Task: estimate the PBEsol result for L11 PtAg (R-3m, No. 166).
Answer: density of states N(E) averaged over approximately EF ± 0.2 eV 0.401 states/eV per atom and Fermi velocity averaged over the Fermi surface 8.385 10⁵ m/s